Simulation summary

Ag4Hg (Immm, orthorhombic) / PBEsol / volume 17.4 Å³ per atom